Simulation summary

Crystal	Case	Theory	Remark	Result
NH3 adsorbed on Mo(321) precovered with 7.2 Br per nm²	1.11 nm² cell	rev-vdW-DF2	this method missed its lab check on clean surfaces	chemisorption or physisorption energy (negative if bound) -1.07 eV; adsorption energy difference from the bare surface (positive if weaker) 0.12 eV
atomic Cl adsorbed on Si-terminated tetragonal WSi2(112) precovered with 12.1 F per nm²	1.24 nm² cell	optB88-vdW//rev-vdW-DF2	the same calculation in rev-vdW-DF2 missed its lab check on clean surfaces; the surface itself rearranges; the layer rearranges into a higher form than its reference, and a lower one may exist; the layer has a lower arrangement that the search missed; the search may have missed a lower arrangement of the layer; may include a further rebuilding of the surface	chemisorption or physisorption energy (negative if bound) -3.19 eV; adsorption energy difference from the bare surface (positive if weaker) 0.61 eV
Ru(CH2CHCHCH2)(CO)3 on H-precovered Ru(0001) (10.1 H/nm²)	surface cell area 1.59 nm²	optB88-vdW//rev-vdW-DF2	the same calculation in rev-vdW-DF2 missed its lab check on clean surfaces; a ligand is bound by another atom than usual; the search may have missed a lower arrangement of the layer	chemisorption or physisorption energy (negative if bound) -3.27 eV; adsorption energy difference from the bare surface (positive if weaker) 0.74 eV
SiH3N(CH3)2(ads) on Si-terminated t-MoSi2(112) (Br precoverage = 6.5 nm⁻²)	surface cell area 1.24 nm²	RPBE//rev-vdW-DF2	the same calculation in rev-vdW-DF2 missed its lab check on clean surfaces; the surface itself rearranges; the layer rearranges into a higher form than its reference, and a lower one may exist; the layer has a lower arrangement that the search missed	chemisorption or physisorption energy (negative if bound) 1.62 eV; adsorption energy difference from the bare surface (positive if weaker) 1.84 eV
CoCl2 on Si-terminated CoSi2(111) with 5.4 Co atoms per nm² preadsorbed	surface cell area 1.12 nm²	rev-vdW-DF2	this method missed its lab check on clean surfaces	chemisorption or physisorption energy (negative if bound) -3.98 eV; adsorption energy difference from the bare surface (positive if weaker) -0.43 eV
SiF4 on the bare GaN(10-10) surface	molecular adsorption, coverage 1.01 nm⁻²	ωB97M-V//r²SCAN+rVV10	not checked against measurements; partly dissociated, with a bond stretched by over 18%	E_slab+ads − E_slab − E_ads,free -2.52 eV
ring adsorbate cyclo[CHCHCHCHCHCHCHCH] on η2-CuAl(001) (Al/Cu-terminated, b < c < a)	-	optB88-vdW//rev-vdW-DF2	the same calculation in rev-vdW-DF2 missed its lab check	chemisorption or physisorption energy (negative if bound) -2.59 eV; energy of formation from CH4(g) and H2(g) 7.86 eV
SiCl4 adsorbed on Si-terminated MnP-type RhSi(011) (axes b < a < c) precovered with 3.8 CH2CHCH2 per nm²	1.58 nm² cell	rev-vdW-DF2	this method missed its lab check on clean surfaces; the layer rearranges into a lower form than its reference	chemisorption or physisorption energy (negative if bound) -0.35 eV; adsorption energy difference from the bare surface (positive if weaker) 0.08 eV
Si2Cl6 on amorphous HfO2 (6.7 F per nm²)	molecular adsorption, coverage 0.84 nm⁻²	HSE06-D3//r²SCAN+rVV10	not checked against measurements; one small patch, and a learned potential made the glass; the surface is metastable, as it has a lower form; at best metastable, as a reacted form is lower in r2SCAN+rVV10	E_slab+ads − E_slab − E_ads,free -1.22 eV
SiH3(NiPr2) adsorbed on bare Ti(0001)	coverage 0.84 per nm², intact	r²SCAN+rVV10	this method missed its lab check; the slab's magnetism is unchecked; the slab's magnetism is probably much exaggerated; at best metastable, as a reacted form is lower in r2SCAN+rVV10	E_slab+ads − E_slab − E_ads,free -0.60 eV
Cl/NiAl(110) (Al/Ni termination, Ni precoverage 22.4 nm⁻²)	surface cell area 0.94 nm²	r²SCAN+rVV10//rev-vdW-DF2	the same calculation in rev-vdW-DF2 missed its lab check on clean surfaces; the surface itself rearranges; may include the slab's own magnetism; the layer rearranges into a lower form than its reference	chemisorption or physisorption energy (negative if bound) -3.97 eV; adsorption energy difference from the bare surface (positive if weaker) -0.52 eV
RhCl3 adsorbed on Al/Rh-terminated RhAl(110) precovered with 7.9 CH3 per nm²	1.01 nm² cell	rev-vdW-DF2	this method missed its lab check on clean surfaces; an adsorbed state may be short-lived	chemisorption or physisorption energy (negative if bound) -2.00 eV